Calculated properties

| crystal | system | functional | remark | O 1s BE shift vs. mean O BE of the defect-free film [eV] |
|---|---|---|---|---|
| amorphous InGaZnO4 generated with a cooling rate of 3 K/ps | O atom (neighbours Ga at 1.81 Å (which has 4 O), Ga at 1.89 Å (6 O), In at 2.22 Å (6 O); 2.7 Å from the defect) at interstitial H (charge -1; as H on metal; nearest metals Zn at 1.6 Å, Ga at 2.0 Å, Zn at 2.2 Å, Zn at 2.8 Å and Ga at 2.9 Å) | LAK ΔSCF on r2SCAN geometries | not checked against measurements; a learned potential made the glass; usually not the lowest form at this charge; without the cell's charged background, about 0.2 eV higher per unit of positive charge | -0.22 |